First-principles data

1. InNb₃ (space group Cmmm): r2SCAN density 8.656 g/cm³, mean distance to the nearest neighbour 2.883 Å, lattice constant a 3.490 Å, lattice constant b 4.590 Å, lattice constant c 9.424 Å, shortest distance from In to another atom 2.883 Å
2. Li2PdGa (space group F-43m): r2SCAN density 5.707 g/cm³, mean distance to the nearest neighbour 2.619 Å, lattice constant a 6.047 Å, mean distance from the Pd site to its 8 nearest neighbours 2.619 Å
3. Y₂NS (space group R3m): r2SCAN density 5.183 g/cm³, mean distance to the nearest neighbour 2.534 Å, lattice constant a 3.594 Å, lattice constant c 19.24 Å, mean distance from the Y site to its 3 nearest neighbours 2.458 Å
4. GaZnLa (space group Ima2): r2SCAN density 6.730 g/cm³, mean distance to the nearest neighbour 2.794 Å, lattice constant a 4.635 Å, lattice constant b 7.593 Å, lattice constant c 7.684 Å, mean distance from the Ga site to its 4 nearest neighbours 2.746 Å
5. Ba3SiO (space group Imma): r2SCAN density 4.915 g/cm³, mean distance to the nearest neighbour 2.832 Å, lattice constant a 7.559 Å, lattice constant b 10.77 Å, lattice constant c 7.569 Å, mean distance from Ba to its 2 nearest neighbours 2.727 Å
6. Sn₃SrS₄ (space group R3̄m): r2SCAN density 4.642 g/cm³, mean distance to the nearest neighbour 2.939 Å, lattice constant a 4.168 Å, lattice constant c 40.79 Å, mean distance from the Sn site to its 6 nearest neighbours 2.934 Å
7. AlYLaZn (space group F4̄3m): r2SCAN density 5.251 g/cm³, mean distance to the nearest neighbour 3.204 Å, lattice constant a 7.399 Å, mean distance from the Zn site to its 8 nearest neighbours 3.204 Å
8. WLaN₃ (space group P2₁/m): PBEsol density 7.394 g/cm³, mean distance to the nearest neighbour 1.977 Å, lattice constant a 5.770 Å, lattice constant b 3.910 Å, lattice constant c 7.646 Å, β of the conventional cell 108.3 °
9. Pb₅SnIr₆ (space group R32): r2SCAN density 15.39 g/cm³, mean distance to the nearest neighbour 2.725 Å, lattice constant a 7.126 Å, lattice constant c 16.99 Å, mean distance from Sn to its 6 nearest neighbours 2.702 Å, mean distance from Pb to its 6 nearest neighbours 2.779 Å
10. Al₂In₃P₄Sb (space group R3m): r2SCAN density 4.242 g/cm³, mean distance to the nearest neighbour 2.481 Å, lattice constant a 4.133 Å, lattice constant c 51.14 Å, mean distance from the Al site to its 4 nearest neighbours 2.454 Å
11. Zn₄Sb₂IBr (space group I4̄): r2SCAN density 4.968 g/cm³, mean distance to the nearest neighbour 2.621 Å, lattice constant a 6.136 Å, lattice constant c 12.64 Å, mean distance from the Sb site to its 4 nearest neighbours 2.556 Å
12. Ga₂Au₂YMg (space group P3̄m1): r2SCAN density 9.277 g/cm³, mean distance to the nearest neighbour 2.723 Å, lattice constant a 4.420 Å, lattice constant c 6.842 Å, mean distance from the Au site to its 7 nearest neighbours 2.792 Å